{"compound": "PdAu", "space_group": "Pm-3m, no. 221", "method": "PW91", "energy of mixing from Au and Pd in the Im-3m structure [meV/atom]": -92.70}